Calculated properties

Formula & Space group & System & lab value & Method & Remark & Result \\
\hline
FeYC & P42/mmc & V_C (q = 0), 24-atom supercell & - & TM & - & density of states within about 0.4 eV of the Fermi level 0.790 states/eV per atom; spin polarisation near the Fermi level -31.93 %; net spin moment of the cell 10.31 μB; largest spin moment on one atom 2.639 μB \\
W2SrO6 & C2/m & V_O (q = 0) (site 1 of 2), 27-atom supercell & - & HSE06 & - & largest shift of a host atom 0.156 Å \\
CdHgS2 & R3m & (11-20) surface, 4.1 Å film & - & PBEsol & - & electron affinity 4.11 eV \\
Chevrel-phase Mo6YSe8 & - & Y_i (q = 0), 30-atom simulation cell, with respect to the elemental phases & - & PET-OMat-S (machine-learned potential) & - & defect formation energy -0.50 eV \\
Na3HClF & C2/m & - & - & r2SCAN+D3(BJ) & doubtful: it includes the strain energy of another functional's geometry & energy of mixing from Na3HF2 and Na3HCl2 in the P-3m1 structure 61.02 meV/atom \\
Ta2Ru & I4/mmm & - & - & HSE06 & - & density of states within about 0.2 eV of the Fermi level 0.611 states/eV per atom; mean Fermi velocity 4.779 10⁵ m/s \\
chalcopyrite CuInS2 & I-42d & Tl substituting for In, 1 in 8 & - & r²SCAN & - & calculated gap between filled and empty levels 0.156 eV \\
ZrNb3C3 & R3m & (11-20) surface, 7.9 Å film & - & PBEsol & - & density of states within about 0.2 eV of the Fermi level 0.694 states/eV per atom \\
Ti3SiC & Cmcm & - & - & PBEsol & - & lattice constant a 3.120 Å; lattice constant b 10.34 Å; lattice constant c 8.201 Å \\
TiSi3C4 & Cm & (010)-oriented surface, slab thickness = 6.3 Å & - & r2SCAN+D3(BJ)-ATM & - & ionization potential 5.07 eV \\
TaKO3 & Pm-3m & Cs_K, 25% Cs doping & TaKO3 (Pm-3m): band gap 3.6 eV (n-type) & r²SCAN & - & calculated widest gap near the Fermi level 2.494 eV; calculated gap between filled and empty levels 2.494 eV \\
Ir2MoMg & P4/mmm & Pt_Ir, substituted fraction x = 1/16 & - & r²SCAN & - & substitution energy -0.57 eV \\
V2S3 & R-3c & (11-20)-oriented surface, slab thickness = 5.6 Å & - & PBEsol & - & density of states within about 0.2 eV of the Fermi level 0.803 states/eV per atom \\
Mg3Pt2Sn2 & P63/mmc & Cu substituting for Mg (11-fold site), 1 in 18 & - & r²SCAN & - & lattice constant a 4.462 Å; lattice constant c 16.11 Å; mean distance from the doped site to its 11 nearest neighbours 2.839 Å; change in volume per atom -1.112 % \\
Au3Na2KP2 & R-3m & - & - & B3PW91 & - & calculated widest gap near the Fermi level 1.353 eV; calculated gap between filled and empty levels 1.353 eV \\
Mo5NbTaP7 & P3m1 & H_i (q = 0), 42-atom supercell & - & HSE06 & - & density of states within about 0.4 eV of the Fermi level 0.347 states/eV per atom \\